Simulation summary

[HSE] sapphire (Al2O3), (C_O + Ga_Al) complex, charge +3, spin 1/2, about C1 symmetry, nucleus: O with 1 C at 1.42 Å and 3 Al at 1.95 to 2.08 Å, 1.42 Å from the atom with the most spin: isotropic hyperfine interaction with the oxygen-17 nucleus = -9.49 MHz, anisotropic ¹⁷O hyperfine coupling constant b (A∥ = a + 2b) = -14.0 MHz, ¹⁷O quadrupole coupling constant = -7.78 MHz, asymmetry parameter η = 0.22, net spin within the atom's Voronoi cell = 0.073 electrons, l = 0 projected spin population in the atom's PAW sphere = 0.001 electrons
[DD-PBE0 on HSE06 geometries] monoclinic HfO2 (P21/c), N on O's site next to Y on Hf's site, charge -1, spin 1/2, on the O site with 4 Hf at a mean 2.20 Å, about C1 symmetry, nucleus: O with 3 Hf at 2.04 to 2.15 Å, 2.79 Å from the atom with the most spin (remark: this charge is never the stable one): isotropic hyperfine interaction with the oxygen-17 nucleus = -8.40 MHz, anisotropic ¹⁷O hyperfine coupling constant b (A∥ = a + 2b) = -5.93 MHz, ¹⁷O quadrupole coupling constant = -0.65 MHz, net spin within the atom's Voronoi cell = 0.034 electrons
[DD-PBE0 on HSE06 geometries] monoclinic ZrO2 (P21/c), C on O's site next to Nb on Zr's site, charge -2, spin 1/2, on the O site with 4 Zr at a mean 2.21 Å, about C1 symmetry, nucleus: O with 3 Zr at 2.13 to 2.17 Å and 1 Nb at 2.33 Å, 2.33 Å from the atom with the most spin: isotropic hyperfine interaction with the oxygen-17 nucleus = -2.94 MHz, anisotropic ¹⁷O hyperfine coupling constant b (A∥ = a + 2b) = -1.91 MHz, ¹⁷O quadrupole coupling constant = -0.75 MHz, net spin within the atom's Voronoi cell = 0.015 electrons